Simulation summary

| crystal | case | theory | remark | rising-edge energy at 0.25 Mb in the O K-edge absorption spectrum [eV] | E_centroid (O K-edge XAS, 528–548 eV) [eV] | O K-edge XAS peak position (1st of 3 peaks) [eV] | energy of the 2nd of 3 peaks in the O K-edge XANES [eV] | energy of the 3rd of 3 peaks in the O K-edge XAS spectrum [eV] |
|---|---|---|---|---|---|---|---|---|
| amorphous InGaZnO4 | O atom (neighbours Zn at 1.88 Å (which has 3 O), Zn at 1.98 Å (4 O), Zn at 2.05 Å (4 O), Zn at 2.12 Å (4 O); 2.34 Å from the defect) at an O vacancy (charge +2; the missing O was bonded to 2 In and 2 Zn; nearest metals Zn at 2.2 Å, In at 2.3 Å, In at 2.4 Å, Zn at 2.5 Å and Zn at 3.4 Å), 1 eV broadening, energy scale calibrated to ZnO's measured peak | r2SCAN with a full core hole | such values missed their lab check; a learned potential made the glass | 531.78 | 538.34 | 534.3 | 537.0 | 542.4 |